Simulation summary

rev-vdW-DF2 predicts that an ordered monolayer of the carboxylic acid C7H6O2 (R-COOH → RCOO* + H*, R = phenyl, H* on a surface anion) on clean h-La$_{2}$O$_{3}$(0001) surface (molecular coverage 2.99 nm⁻², 2 per periodic cell) (remark: this kind of calculation missed its lab check; such changes were mostly too negative; includes a rearrangement of the surface) has a ΔWF upon coating (vacuum-level offset, band bending not included) of -0.98 eV.

optB88-vdW on rev-vdW-DF2 geometries gives an ordered monolayer of the alkyne C8H6 (R-C≡CH → RCC* + ½ H2, R = phenyl) on bare Al(111) (4.15 molecules per nm², 2 per cell) (remark: this kind of calculation missed its lab check; such changes were mostly too negative; noisy by about 0.05 eV; a thicker slab binds a little more weakly) a work function difference (coated minus uncoated) of -0.78 eV.

BEEF-vdW on rev-vdW-DF2 geometries predicts that an ordered monolayer of the sulfonic acid C8H18O3S (R-SO3H → RSO3* + H*, R = octyl, H* on a surface anion) on unpassivated (10$\bar{1}$0) face of wurtzite ZnO (molecular coverage 2.39 nm⁻², 2 per periodic cell) (remark: this kind of calculation missed its lab check; such changes were mostly too negative) has a ΔWF upon coating (vacuum-level offset, band bending not included) of 0.34 eV.

rev-vdW-DF2 gives an ordered monolayer of the amine C10H6F17N (R-NH2 → RNH2*, R = 1H,1H,2H,2H-perfluorodecyl) on bare (111)-oriented gold surface (molecular coverage 3.43 nm⁻², 1 per periodic cell) (remark: this kind of calculation missed its lab check; such changes were mostly too negative; without the herringbone reconstruction) a work function difference (coated minus uncoated) of -0.98 eV.

rev-vdW-DF2 predicts that an ordered monolayer of the phosphonic acid C11H23O3P (R-PO(OH)2 → RPO3H* + ½ H2, R = undec-10-enyl) on adsorbate-free NiAl(110) (molecular coverage 4.33 nm⁻², 1 per periodic cell) (remark: this kind of calculation missed its lab check; such changes were mostly too negative) has a work function difference (coated minus uncoated) of -1.61 eV.

rev-vdW-DF2 predicts that an ordered monolayer of the carboxylic acid C5H10O2 (R-COOH → RCOO* + ½ H2, R = butyl) on bare (0001)-oriented titanium surface (molecular coverage 4.49 nm⁻², 1 per periodic cell) (remark: this kind of calculation missed its lab check; r2SCAN+rVV10's magnetism here may be an artefact; such changes were mostly too negative; a carboxylate has bent over, and binds through its carbon too; without spin, though the layer may be magnetic) has a work function difference (coated minus uncoated) of -1.45 eV.

r²SCAN+rVV10 on rev-vdW-DF2 geometries gives an ordered monolayer of the aminosilane C15H35NOSi (O-H* + R-SiMe2(NMe2) → O-SiMe2R* + HNMe2, R = 11-hydroxyundecyl) on OH-terminated 4H-SiC(0001), one OH per outermost Si atom (molecular coverage 3.05 nm⁻², 1 per periodic cell) (remark: this kind of calculation missed its lab check; on the hexagonally stacked one of this polytype's two terraces; such changes were mostly too negative; the uncoated slab has two close forms, which differ in work function) a ΔWF upon coating (vacuum-level offset, band bending not included) of -0.31 eV.

r²SCAN+rVV10 on rev-vdW-DF2 geometries predicts that an ordered monolayer of the carboxylic acid C13H26O2 (R-COOH → RCOO* + ½ H2, R = dodecyl) on adsorbate-free RuAl(110) (molecular coverage 3.19 nm⁻², 2 per periodic cell) (remark: this kind of calculation missed its lab check; r2SCAN+rVV10's magnetism here may be an artefact; such changes were mostly too negative) has a work function difference (coated minus uncoated) of -1.10 eV.

rev-vdW-DF2 predicts that an ordered monolayer of the thiol C8H18S (R-SH → RS* + H*, R = octyl, H* on a surface anion) on adsorbate-free RuO$_{2}$(110) (molecular coverage 5.1 nm⁻², 2 per periodic cell) (remark: this kind of calculation missed its lab check; r2SCAN+rVV10's magnetism here may be an artefact; such changes were mostly too negative; a packing that reacted further is lower, so the layer may not last; without spin, though the layer may be magnetic) has a work function difference (coated minus uncoated) of -2.16 eV.

BEEF-vdW on rev-vdW-DF2 geometries predicts that an ordered monolayer of the thiol C11H24OS (R-SH → RS* + ½ H2, R = 11-hydroxyundecyl) on bare (111)-oriented platinum surface (molecular coverage 4.28 nm⁻², 2 per periodic cell) (remark: this kind of calculation missed its lab check; such changes were mostly too negative) has a work function difference (coated minus uncoated) of -2.06 eV.

optB88-vdW on rev-vdW-DF2 geometries gives an ordered monolayer of the sulfonic acid C12H26O3S (R-SO3H → RSO3* + H*, R = dodecyl, H* on a surface anion) on adsorbate-free AlN(10$\bar{1}$0) (molecular coverage 3.24 nm⁻², 1 per periodic cell) (remark: this kind of calculation missed its lab check; such changes were mostly too negative) a ΔWF upon coating (vacuum-level offset, band bending not included) of -0.69 eV.

BEEF-vdW on rev-vdW-DF2 geometries gives an ordered monolayer of the alcohol C4H10O (R-OH → RO* + H*, R = butyl, H* on a surface anion) on bare monoclinic ZrO2(-111) (2.25 molecules per nm², 1 per cell) (remark: this kind of calculation missed its lab check; such changes were mostly too negative) a ΔWF upon coating (vacuum-level offset, band bending not included) of -0.72 eV.

BEEF-vdW on rev-vdW-DF2 geometries predicts that an ordered monolayer of the amine C6H7N (R-NH2 → RNH2*, R = phenyl) on bare tetragonal SrTiO3(001), TiO2-ended (molecular coverage 4.95 nm⁻², 3 per periodic cell) (remark: this kind of calculation missed its lab check; such changes were mostly too negative; not every molecule is bonded to the surface) has a ΔWF upon coating (vacuum-level offset, band bending not included) of -1.47 eV.

optB88-vdW on rev-vdW-DF2 geometries gives an ordered monolayer of the carboxylic acid C13H10O2 (R-COOH → RCOO* + ½ H2, R = biphenyl-4-yl) on bare (111)-oriented rhodium surface (molecular coverage 3.22 nm⁻², 1 per periodic cell) (remark: this kind of calculation missed its lab check; such changes were mostly too negative; noisy by about 0.05 eV) a work function difference (coated minus uncoated) of -1.38 eV.

BEEF-vdW on rev-vdW-DF2 geometries predicts that an ordered monolayer of the sulfonic acid C4H10O3S (R-SO3H → RSO3* + ½ H2, R = butyl) on adsorbate-free TiN(100) (molecular coverage 3.2 nm⁻², 2 per periodic cell) (remark: this kind of calculation missed its lab check; such changes were mostly too negative) has a work function difference (coated minus uncoated) of 0.98 eV.

BEEF-vdW on rev-vdW-DF2 geometries predicts that an ordered monolayer of C6H6O (R-OH → RO* + ½ H2, R = phenyl) on bare (110)-oriented molybdenum surface (molecular coverage 4.77 nm⁻², 2 per periodic cell) (remark: this kind of calculation missed its lab check; such changes were mostly too negative) has a work function difference (coated minus uncoated) of -1.41 eV.